Simulation summary

Formula  Space group  Case  Method  Cell volume per atom [A^3/atom]
monoclinic Al₄Ru  C2/m  at 10 GPa  r²SCAN  13.9
orthorhombic Zn₂CdO₃  Imm2  -0.75% biaxial strain in the (001) plane  GGA-PBEsol  13.0
Fe7Ru  P-6m2  -  SCAN  10.3
cubic PtLi₃  Fm-3m  -  GGA-PBE  14.0